B3LYP-D4/C-PCM with no outer waters run on [SiO(H2SiO4)(OH)2]²⁻(aq), tetrahedral, singlet, ligand bound by 1 O, protonated at O ×2; ligand, in any protonation state: silicate finished: Si-O(ligand) coordination bond length = 1.672 Å, bond distance between silicon and the oxo oxygen = 1.572 Å, shortest silicon–hydroxide bond length = 1.666 Å, d_max(Si–OH) = 1.683 Å